| Compound | Space group | System | observed | Method | Onset of strong absorption (10 per μm) [eV] | Reflectance at 589 nm [%] | Refractive index at 589 nm | Extinction coefficient at 589 nm | Refractive index at 193 nm | Extinction coefficient at 193 nm |
|---|---|---|---|---|---|---|---|---|---|---|
| hexagonal SiO$_2$ (silicon(IV) oxide) | P6$_3$22, hexagonal | ε = -2.4% along [11$\bar{2}$0], all other strain components zero | unstrained SiO2 (quartz, P3121): refractive index 1.55 (visible range) | DFT-HSE06 | 9.668 | 2.902 | 1.411 | 0.000 | 1.485 | 0.000 |